DFT results

Task: estimate the HSE06 hybrid DFT result for the oxygen vacancy with an added hydrogen atom near the interface of orthorhombic Hf0.5Zr0.5O2(100) deposited on amorphous SiO2 (0.6 Å into the amorphous SiO2 from interface 1) (remark: one site in one model; shallow levels aren't counted; the passivant doesn't stay bonded at the defect; includes a wider rearrangement of the stack).
Answer: thermodynamically stable charge state at EF = E_VBM of orthorhombic Hf0.5Zr0.5O2 3 e

Q: What does TASK give for interstitial H near the interface of orthorhombic Hf0.5Zr0.5O2(100) on amorphous Al2O3 (6.5 Å into the orthorhombic Hf0.5Zr0.5O2 from interface 1, bonded to 1 O at charge +1, bonded to 1 Hf + 1 Zr at charge -1) (remark: one site in one model; shallow levels aren't counted; its depth differs with its charge)?
A: The thermodynamically stable charge state at EF = E_VBM of orthorhombic Hf0.5Zr0.5O2 is 1 e and the preferred charge state with EF at the bottom of the conduction band of orthorhombic Hf0.5Zr0.5O2 is -1 e.